| formula | space group | method | average volume per atom [A^3/atom] |
|---|---|---|---|
| CsF4V | P2/c | r2SCAN+U | 17 |